Computed values

1. rhombohedral KTlAl₂Br₈ (R-3): r²SCAN+rVV10 electron mass m* in the basal (ab) plane 1.9 m0, effective electron mass in the c direction 8.1 m0
2. KInNbCl6 (P-31c): r²SCAN+rVV10 electron mass m* in the basal (ab) plane 4.9 m0, effective electron mass in the c direction 9.7 m0
3. K2CaThF8 (I-4m2): r2SCAN electron mass m* in the basal (ab) plane 8.3 m0, effective electron mass in the c direction 13 m0
4. orthorhombic Ca₅As₂OS (Cmc2₁): r2SCAN electron m* (∥ a) 0.20 m0, effective electron mass in the c direction 0.47 m0, electron effective mass along b 2.5 m0
5. LiVMoF6 (P-31c): r²SCAN+U electron mass m* in the basal (ab) plane 6.8 m0, effective electron mass in the c direction 3.1 m0
6. trigonal LaFeIrO₆ (P312): r²SCAN+U electron mass m* in the basal (ab) plane 0.73 m0
7. monoclinic RbAuBr₄ (P2₁/c): r²SCAN+rVV10 effective mass of conduction electrons along a direction inclined 9° to the reciprocal lattice vector a* 1.6 m0, electron effective mass along b 6.2 m0, effective mass m_n* for electrons 9° away from the c axis 24 m0
8. Pr3Si2S8Cl (C2/c): r2SCAN electron effective mass along a direction 4° from the reciprocal axis c* 1.4 m0, electron effective mass along b 1.8 m0, electron effective mass in a direction tilted 4 degrees from the a axis 2.4 m0